Computed values

Compound; Space group; Case; Theory; Remark; Result
Ba3In4O9; R32; -; HSE06 hybrid DFT; -; theoretical direct band gap 3.067 eV
Y5ScNi2Zn4; C2/m; +2% equibiaxial strain in (001); r2SCAN meta-GGA; -; "density of electronic states g(E) within roughly 0.4 eV on either side of the Fermi level 0.649 states/eV per atom; energy difference ΔE with respect to the unstrained lattice 6.682 meV atom⁻¹; average in-plane stress (tensile positive) 2.578 GPa"
C10H2F4O2S; P-1; under 1 GPa; GW (G0W0 from r2SCAN); -; theoretical energy band gap 5.45 eV
Mo2Cr3C2; C2/m; -; r2SCAN meta-GGA; doubtful: the average over energy may be far from the value at the Fermi level itself, and can even change the other way; density of electronic states g(E) within roughly 0.2 eV on either side of the Fermi level 0.665 states/eV per atom
CdHgSe2; R3m; -; optPBE-vdW; -; average volume per atom 30.7 A^3/atom
Cs2NiF4; I4/mmm; -; WC; doubtful: it includes the strain energy of another functional's geometry; formation enthalpy -2.30 eV/atom
Lu2ScO2; I4/mmm; in the unit cell of Lu2BiO2; HSE06 hybrid DFT; -; density of electronic states g(E) within roughly 0.2 eV on either side of the Fermi level 0.816 states/eV per atom
ZrMoCN; R3m; under 12 GPa; DFT (PBEsol); -; theoretical energy band gap 0.00 eV
CdGeO3; R-3c; under 20 GPa; DFT (PBEsol); -; "minimum optical phonon frequency ω_min at the Γ point (imaginary modes negative) 96.38 cm^-1; direction-averaged optical dielectric constant 4.706; direction-averaged n(0) 2.169"
Ti4CN3; Cmmm; -; PET-OMAD-S (machine-learned potential); -; average volume per atom 9.4 A^3/atom
TiVMo2O6; R3; -; DFT (PBEsol); doubtful; average volume per atom 10.2 A^3/atom
YLuBi; P4/nmm; -; DFT-LDA; doubtful: it includes the strain energy of another functional's geometry; formation enthalpy -0.67 eV/atom